Calculations on intermetallic Co12Ag3Pd (space group P-6m2) (on the lattice of Co12Cu3Pd) with TASK yield a density of states within about 0.4 eV of the Fermi energy of 0.721 states/eV per atom, a spin polarisation of the electronic states near the Fermi level of -70.32 % and a largest local spin magnetic moment μ_spin of 1.819 μ_B.
With vdW-DF-cx, we obtain for intermetallic CrCo7 (space group P4/mmm) (remark: doubtful) a density of states within about 0.2 eV of the Fermi energy of 1.279 states/eV per atom, a spin polarisation of the electronic states near the Fermi level of -47.70 % and a largest local spin magnetic moment μ_spin of 1.618 μ_B.
Calculations on C2 Cr2 Hf1 N2 Ta1 (space group C2/m) with HSE yield a cell volume per atom of 10 Å³/atom.
Calculations on VCrMnGe (vanadium chromium manganese germanide) (space group F-43m) (-2.4% uniaxial strain along [110]) with PBEsol+DMFT yield a maximum dynamically screened moment of a d shell in the paramagnetic state of 0.699 μ_B, a highest instantaneous on-site magnetic moment of the d electrons of 2.069 μ_B and a m*/m_band of 1.692.
With GGA-PBEsol, we obtain for Pb1 Se4 Te2 Zn5 (space group P3m1) an enthalpy of formation of -0.5 eV atom⁻¹.
With PET-OMAD-S (machine-learned potential), we obtain for Sc3BiS2 (scandium bismuth sulfide) (space group Immm) a lowest optical-branch frequency at the BZ center (negative for an imaginary mode) of 58.73 cm-1.
Calculations on intermetallic MgTaPtAu (space group P4/nmm) with r²SCAN yield a D_calc of 14.84 g/cm3 and an average nearest-neighbour interatomic distance of 2.775 Å.
With HSE, we obtain for As2 Sb2 Ti1 Zr3 (space group P3m1) (P3m1 order with 20% unlike pairs) a density of states within about 0.4 eV of the Fermi energy of 0.276 states/eV per atom.
With r²SCAN, we obtain for Cu1 Sc1 Se1 Te1 (space group R3m) a VRH shear modulus G of 10.21 GPa, an E_VRH of 28.85 GPa, a C11 of 83.91 GPa, a C12 of 52.30 GPa and a C13 of 40.71 GPa.
Calculations on BaPbIrGe2 (space group I4mm) with LDA (VWN) yield a density of states within about 0.2 eV of the Fermi energy of 0.375 states/eV per atom.
With r²SCAN0, we obtain for MgAl2Se4 (magnesium aluminum selenide) (space group I-4) a calculated E_gap of 4.8 eV.
With HSE, we obtain for V9W4 (space group R-3m) a net magnetic moment μ of 0.1 μB per atom.
Calculations on Mo1 S2 Se2 Ta1 (space group P-6m2) (on the lattice of MoVS2Se2) with rev-vdW-DF2 yield a density of states within about 0.2 eV of the Fermi energy of 0.503 states/eV per atom.
Calculations on Cs6TaNbS8 (space group P-43m) with GGA-PBEsol yield a cell volume per atom of 36 Å³/atom.
With HSE, we obtain for Sc4SnSe3 (scandium tin selenide) (space group Cmmm) (-0.75% biaxial strain in the (010) plane) a density of states within about 0.2 eV of the Fermi energy of 0.303 states/eV per atom, a strain energy of 1.533 meV atom⁻¹ and a mean biaxial stress (tension positive) of -1.604 GPa.
With HSE06+D3, we obtain for As4 Se5 (space group P21/m) a calculated E_gap of 2.1 eV.